{"formula": "ZnCuCl4", "sg": "P-4m2", "xc": "DFT (r2SCAN)", "remark": "doubtful: it includes the strain energy of another functional's geometry", "E_f [eV atom⁻¹]": -1.0}